Calculated properties

When CuAlSTe in #9 (+3% biaxial strain in the (001) plane, other dimensions held) is calculated with evGW@r2SCAN, the theoretical band gap is 2.02 eV.